corundum-type Mg4Ta2O9 by r2SCAN+U, scaled to measurement -> energy of Mn²⁺'s emission from r2SCAN+U 1.68 eV
orthorhombic ZnGeN2 (Pna21) by PBEsol -> net magnetic moment 0.00 μB/atom
mullite-type Bi2Ga4O9 by r2SCAN -> energy of a vacancy of O in a face 3.33 eV
Y2V3O9 (#4) by r2SCAN+U -> net magnetic moment 0.21 μB/atom
Sm2As4O9 (#2), Sn(As) defect by the study of a defect in HSE06 (with r2SCAN's lattice and size correction) (remark: 4f levels left out) -> defect's donor level by HSE06, below the conduction-band bottom 2.78 eV, defect's acceptor level by HSE06, above the valence-band top 1.71 eV, defect's deepest level by HSE06, from the nearer band edge 1.71 eV
Y2MgNi2 (Cmmm) by r2SCAN -> density 5.09 g/cm³, energy above competing phases -11 meV/atom, cohesive energy 4.19 eV/atom, states at Fermi level 0.69 per eV per atom
LaCo2GeC (#63) by r2SCAN -> formation energy -0.32 eV/atom
Zr3InN (Cmcm) by r2SCAN -> bulk modulus 135 GPa
magnesium fluoride (#61) by DD-RSH-CAM -> calculated excess of the least direct gap over the band gap by DD-RSH-CAM 0.00 eV
MgZnO2 (Pna21) by HSE06 with spin-orbit coupling where it matters, over all directions -> mean electron effective mass 0.33 m_e
Ag2Al2SeS3 (#5) by r2SCANh -> net magnetic moment 0.00 μB/atom
half-Heusler ScNiSb by r2SCAN -> bulk modulus 113 GPa
Ag4SnSe5 (#14) by r2SCAN+rVV10 -> volume 23.7 Å³/atom
Hf2O(101) slab (#58) by r2SCAN -> work function 3.47 eV
Pr3Si6N11 (#100) by DD-RSH-CAM (remark: 4f levels left out) -> calculated band gap by DD-RSH-CAM 4.65 eV
ZnHfN2 (#33) by r2SCAN -> bulk modulus 152 GPa